DFT results

With r²SCAN+D3(BJ), we obtain for Ca2In2S5 (P-3m1, trigonal) a calculated smallest direct gap of 1.155 eV.
With HISS+SOC, we obtain for LaPSe(010) surface (Pnma, orthorhombic) (11.6 Å film) (remark: doubtful: the gap is so narrow that the bands may be crossed or inverted) a calculated smallest direct gap of 0.129 eV.
With evGW0@r²SCAN, we obtain for CsBH4 (F-43m) a calculated smallest direct gap of 9.190 eV.
With HISS, we obtain for the (100) surface of Cs2TeCl4Br2 (I4/mmm) (3.8 Å film) a calculated smallest direct gap of 3.796 eV.